Simulation summary

Calculations on the reaction Rh(acac)(cod)* → Rh(cod)* + acac* on Rh(111) precovered with 5.1 H per nm² (1.57 nm² cell, acac: acetylacetonate, cod: 1,5-cyclooctadiene) with rev-vdW-DF2 (remark: this method missed its lab check on clean surfaces' barriers; DFT didn't follow the whole path; an earlier saddle may be higher) yield an activation barrier from the adsorbed reactant of 0.34 eV and an energy of the transition state relative to the gas-phase reactant of -2.25 eV.
With PBE0-D3(BJ), we obtain for the gas-phase reaction [PbMe2]2 → 2 PbMe2 (remark: not checked against measurements) a dissociation enthalpy at 298 K of 61.3 kJ/mol and a reaction entropy at 298 K and 1 bar of 162 J/(mol K).
Calculations on the gas-phase reaction FeH(CO)$_2$⁻ → FeH(CO)⁻ + CO with ωB97M-V//ωB97X-D3(BJ) (remark: not checked against measurements; unsure, as CCSD(T) disagrees; spin-contaminated) yield a dissociation energy at 0 K of 1.30 eV.
With HSE06 on r2SCAN geometries, we obtain for N_C substitutional defect in the C core of a pure-edge Lomer dislocation in silicon carbide (space group F$\bar{4}$3m, no. 216) (Burgers vector 1/2⟨110⟩, line along ⟨110⟩, glide plane (001), core structure: 5/7 ring, one defect per 12.3 Å of line) (remark: the same calculation in r2SCAN missed its lab check in Si; the crystal between the cell's cores is strongly sheared) a binding energy to the dislocation (positive if they attract, Fermi level 0.34 eV above the valence band) of 0.98 eV and a binding energy to the dislocation (positive if they attract, Fermi level 2.18 eV above the valence band) of 0.98 eV.
Calculations on wurtzite AlN with Zn on 16.7% of the cation sites and Si on 16.7% of the cation sites ((0001) film at -1% biaxial strain, one quasi-random Al32Zn8Si8N48 cell) with DFT (LDA) (remark: the same calculation in r2SCAN+rVV10 missed its lab check) yield an optical permittivity perpendicular to c of 4.74 and an optical permittivity along c of 4.99.
Calculations on an unsupported (001) nanosheet comprising 2 cationic layers of t-ZrO$_2$ (P42/nmc) (Miller indices referred to a 3.6 × 3.6 × 5.2 Å cell, 2 H$_2$O adsorbed per 26 Å² surface cell on each side) with r2SCAN on r2SCAN+rVV10 geometries (remark: not checked against measurements; the film left that phase as it relaxed, and what it became depends on the search) yield an excess energy per surface area (mean of both faces, relative to the crystal and free H2O at 0 K) of -0.201 J/m² and an energy relative to the bulk monoclinic (P21/c) phase and free H2O at 0 K of -82.1 meV per cation.
Calculations on rock salt-type AlN:Gd (8.33% of cations) (zero external stress, random alloy modelled by one Al$_{44}$Gd$_4$N$_{48}$ SQS) with DFT (LDA) (remark: not checked against measurements) yield a lattice constant a of 4.120 Å.
With DFT (r2SCAN), we obtain for an O atom (bonded to 2 In and 1 Ga; 2.57 Å from the defect) at an O vacancy holding one H (charge -1; as H on metal; the missing O was bonded to 1 In and 2 Ga; nearest metals Ga at 1.6 Å, In at 1.6 Å, Ga at 2.2 Å, In at 3.1 Å and Ga at 3.6 Å) in melt-quenched amorphous InGaZnO$_4$ (quench rate 3 K/ps) (remark: such values missed their lab check; a learned potential made the glass; metals trap two of the electrons, and in HSE06 such forms are almost never as stable as charge +1) a quadrupole coupling C_Q of ¹⁷O of 5.60 MHz and a field-gradient asymmetry η of 0.16.
Calculations on Co in an interstitial position in 2H-aluminum nitride with G₀W₀@r2SCAN + r2SCAN relaxation energies (remark: a lower state may be missing; less sure for a partly filled d or f shell; the host's gap may be too narrow; not converged with the cell's size; not checked against measurements) yield a transition level above valence band (0/-1) of 5.06 eV.
Calculations on an O substitutional in diamond cubic silicon (space group Fd$\bar{3}$m, no. 227) (q = +1, C2v) with RPBE at r2SCAN's lattice yield a mean distance from O to 2 Si neighbours (for the defect's O, 64-site cell, one k-point) of 1.739 Å.
Calculations on randomly located silicon vacancy defects (V_Si) in hafnium monosilicide (space group Pnma, no. 62) (6.2 defects per 100 lattice sites, i.e. 12% of the Si sublattice) with r2SCAN on PBEsol geometries yield a rough share of the projected density of states at the Fermi level (on Hf) of 93 % and a rough share of the projected density of states at the Fermi level (on Si) of 7 %.
Calculations on the H interstitial at the SiO$_2$/Si$_{0.75}$Ge$_{0.25}$(001) interface (Si$_{0.75}$Ge$_{0.25}$ strained to Si) (5.6 Å from interface 1 in a-SiO$_2$, bonded to 1 O for q = +1 and to 1 Si for q = -1) with TASK (remark: one site in one model; its depth differs with its charge; the same calculation in HSE06 missed its lab check) yield an effective correlation energy U (charge 0) of -1.46 eV.
With RPBE//r2SCAN+rVV10, we obtain for the reaction CHO2* → H* + CO2 at a full inhibitor layer of HCOOH (bound by HCOOH → CHO2* + ½ H2; 7.2 per nm²) on clean molybdenum (110) surface (1.54 nm² periodic slab model) (remark: r2SCAN+rVV10 missed its lab check on layers' densities and losses) a reaction energy (to the adsorbed products) of 0.79 eV, a reaction energy (to the separated products) of 0.65 eV and a desorption energy of the gaseous product of -0.14 eV.
With harmonic transition-state theory on optB88-vdW//rev-vdW-DF2, we obtain for the reaction Mo(N(CH3)2)* → Mo* + N(CH3)2* on Si-terminated hexagonal MoSi2(10-11) (remark: the same calculation in rev-vdW-DF2 missed its lab check on barriers; the saddle has no imaginary mode on a rigid slab) a log10 of the forward rate constant in s⁻¹ (200 °C) of 3.2, a log10 of the forward rate constant in s⁻¹ (300 °C) of 4.7, a log10 of the forward rate constant in s⁻¹ (400 °C) of 5.8 and a log10 of the backward rate constant in s⁻¹ (300 °C, per site at unit coverages) of 9.7.
Calculations on 1 ML pseudomorphic Ni/Ru(0001) with RPBE (remark: the added element's arrangement is assumed) yield a work function of 4.5 eV.
With PBEsol on r2SCAN+rVV10 geometries, we obtain for anatase-phase TiO$_2$ in which 4 Al and 4 Sb replace Ti atoms in a cell of 8 formula units (lowest-energy configuration in the search, zero-stress geometry, symmetry P2/c, a ≤ b along the parent anatase axes) (remark: not checked against measurements) a mean Born effective charge of Al along a of 3.42 e, a mean Born effective charge of Al along b of 3.42 e, a mean Born effective charge of Al along c of 3.03 e, a mean Born effective charge of Sb along a of 4.29 e, a mean Born effective charge of Sb along b of 4.29 e and a mean Born effective charge of Sb along c of 4.74 e.
Calculations on a freestanding (0001)-oriented α-Al$_2$O$_3$ (corundum structure, R$\bar{3}$c) film 7 cation layers thick (indexed on a 4.8 × 4.8 × 13.0 Å cell, 2×2 cell, bare, doped with 1 Y for Al per 78 Å² cell, dopants in the middle layers) with r2SCAN+rVV10 (remark: not checked against measurements) yield a mean effective coordination number of Y of 5.5, a mean bond length of Y of 2.131 Å, a mean Bader charge of Y of 2.18 e and a mean change in the bond vectors far from the dopants of 0.02 Å.
With r2SCAN+rVV10, we obtain for tetragonal (P42/nmc) Hf0.5Zr0.5O2 with Ge on 6.25% of the cation sites (clamped to the polar phase's (001) plane at +2% biaxial strain, in its own lowest orientation, one quasi-random Hf15Zr15Ge2O64 cell) (remark: the tetragonal cell is distorted, and is tetragonal only on average) an effective coordination number of Ge of 4.0, a mean bond length of Ge of 1.790 Å, an effective coordination number of Hf of 6.1, a mean bond length of Hf of 2.117 Å, an effective coordination number of Zr of 6.3 and a mean bond length of Zr of 2.137 Å.
With RPBE//r2SCAN+rVV10, we obtain for the etch step (*O)3Si(OH) + HF(g) → (*O)3SiF + H2O(g) (HF replacing OH, with a neighbouring group of the surface as the proton's relay) on α-quartz SiO2(10-10) with 7.6 vicinal silanols per nm² (lateral cell size: 1.31 nm²) (remark: r2SCAN+rVV10 missed its lab check on barriers; a higher saddle may lie on the way) an activation barrier (from the adsorbed state) of 2.20 eV, a transition-state energy (relative to the separated reactants) of 1.88 eV, a reverse barrier (from the adsorbed products) of 1.90 eV and an overall barrier (largest rise from any state to a later one, desorption included) of 2.20 eV.
With r2SCAN ΔSCF on r2SCAN+rVV10 geometries, we obtain for a Mo atom (bonded to 2 O and 2 Cl, and to Ni of the surface) of intact adsorbed MoO2Cl2 on clean (110) surface of NiAl (coverage 1.08 × 10¹⁴ cm⁻²) (remark: its lab check passed, but had no case like this; its calibration, in a metal, may not carry over; less sure for a transition metal in a compound) a core-level Mo 3d5/2 binding energy (from the Fermi level, calibrated to one measured line) of 229.26 eV.
Calculations on the aqueous cleavage of the Si-N bond of Si(NH2)F2-N(SiH3)2 (a cluster model of silicon nitride) by water (helped by H3PO4) (3 further explicit waters, etchant at 1 mol/L, associative path) with r2SCAN-D4/SMD//B3LYP-D4 (remark: this method missed its lab check) yield a Gibbs energy of the reactant complex relative to the separated reactants (25 °C) of 34.7 kJ/mol, a Gibbs energy of the first intermediate relative to the separated reactants (adduct, 25 °C) of -0.8 kJ/mol, a Gibbs energy of the second intermediate relative to the separated reactants (adduct, 25 °C) of -20.7 kJ/mol, a Gibbs energy of the third transition state relative to the separated reactants (Si-O forms, 25 °C) of 3.2 kJ/mol, a Gibbs energy of the third intermediate relative to the separated reactants (adduct, 25 °C) of -27.3 kJ/mol and a Gibbs energy of the fourth transition state relative to the separated reactants (Si-O breaks and H transfer, 25 °C) of -5.8 kJ/mol.
Calculations on the reaction acac* → CH3C(CH)O* + CH3CO* on Ni/Si-terminated NiSi(111) (acac: acetylacetonate) with r2SCAN+rVV10//rev-vdW-DF2 (remark: not checked against measurements) yield a reaction energy (each species adsorbed separately) of -0.60 eV.
With r2SCAN+rVV10, we obtain for the reaction Ni(CO)4 → Ni(CO)3* + CO* (dissociative adsorption) on adsorbate-free Ir(111) (1.02 nm² simulation cell) (remark: this method missed its lab check on barriers) an activation barrier (from the adsorbed state) of 0.02 eV, a transition-state energy (relative to the separated reactants) of -4.00 eV and a reverse barrier of 0.48 eV.
With CCSD(T)//ωB97X-D3(BJ), we obtain for gaseous TiCp(NH2) (name: amido(cyclopentadienyl)titanium) (remark: not checked against measurements; a ground state's spin is unsure; more diffuse functions might bind the anion more; the ion is at best metastable) an adiabatic electron affinity of 0.02 eV and an anion vertical detachment energy of 0.16 eV.
With HISS + transition-state theory with a kT/h prefactor, we obtain for an O vacancy near the interface of amorphous Al$_2$O$_3$ on bixbyite In$_2$O$_3$(001) (0.0 Å into the bixbyite In2O3 from interface 1, total charge +1, reaction: H in the O vacancy → the vacancy + H on a nearby anion) (remark: one path at one site in one model; not checked against measurements) a log10 of the zero-point-corrected forward rate per second (at 125 °C) of -14.0 and a log10 of the zero-point-corrected forward rate per second (at 400 °C) of -2.8.
With DFT (r2SCAN), we obtain for a Ga atom (bonded to 4 O; 3.55 Å from the defect) at interstitial H (charge -1; as a hydroxyl; nearest metals Zn at 2.6 Å, In at 2.7 Å, In at 2.8 Å, In at 3.0 Å and Ga at 3.2 Å) in amorphous 2:2:1 indium-gallium-zinc oxide (remark: not checked against measurements; a learned potential made the glass; metals trap two of the electrons, and in HSE06 such forms are almost never as stable as charge +1; includes a lasting rearrangement of the glass; without the cell's charged background, about 0.2 eV higher per unit of positive charge; with the core hole its sign may differ) an initial-state Ga 1s binding-energy shift (relative to its element's mean in the defect-free film) of -0.13 eV and an initial-state Ga 1s binding-energy shift (relative to the same atom without the defect) of -0.13 eV.
With B2GP-PLYP-D3(BJ)//ωB97X-D3(BJ), we obtain for the gas-phase dissociative ionization e⁻ + MoO2Me → Mo(O)Me + O⁺ + 2 e⁻ (remark: not checked against measurements) a thermochemical threshold energy at 0 K of 20.44 eV.
Calculations on the gas-phase reaction SiF3(NHtBu) → SiF3(NH2) + Me2C=CH2 with CCSD(T)//PBE0-D3(BJ) (remark: not checked against measurements) yield an activation enthalpy at 298 K (one step) of 289.3 kJ/mol.
With HSE06-D3(BJ) on r2SCAN+rVV10 geometries, we obtain for a bilayer of MoSSe (S-Mo-Se from the bottom) in AbA AbA stacking (stacking sequence read from the bottom up, capital letters denote anions) (remark: not checked against measurements; sensitive to the layer spacing, which this method didn't relax) an energy relative to AbA BcB stacking of 131.81 meV per unit cell.
Calculations on P substituting for Co at the coincidence interface of Si-terminated CoSi2(111) with Ti(0001) (solute coverage 1 atom per 0.86 nm², 7:12 coincidence cell, 10.9° rotation, Ti strained -2.2% and -2.2%) with DFT (PBEsol) (remark: not checked against measurements; an idealized interface, with no sites tried inside the Ti; the partner has distorted; the interface was relaxed in a higher electronic state) yield a segregation energy from a substitutional site in bulk CoSi2 (negative if bound) (most stable site) of -0.23 eV.
Calculations on the first transition state in the aqueous cleavage of the Ge-O bond of Ge(OH)3-OSiH3 (a cluster model of SiGe's oxide) by H2O2 (keeping its O-O bond) (3 further explicit waters, etchant at 1 mol/L, associative path; at this point: Ge-O forms and H transfer) with B3LYP-D4/C-PCM yield a Ge-O distance (bond to the leaving group) of 1.819 Å, a magnitude of the imaginary frequency of 440 cm-1, a Ge-O distance (forming bond) of 2.061 Å and an angle between the forming bond and the bond to the leaving group of 84 degrees.
With rev-vdW-DF2, we obtain for C$_2$H$_4$ on the Si-terminated (111) surface of CoSi$_2$ (remark: this method missed its lab check) an adsorption energy (negative if bound) of -0.76 eV and a formation energy (against CH4(g) and H2(g)) of 1.59 eV.